Calculated properties

Formula  System  Theory  Remark  Energy relative to the AbBcBbA BaAcAaB stacking [meV per unit cell]  Interlayer distance between facing atomic planes [Å]
bilayer of WSiGeN4 (N-Si-N-W-N-Ge-N from the bottom) on WSiGeN4 (N-Ge-N-W-N-Si-N from the bottom) in AbBcBbA AcCbCcA stacking  stacking notation starts at the bottom, capitals mark anions  optB86b-vdW  not checked against measurements  87.81  3.476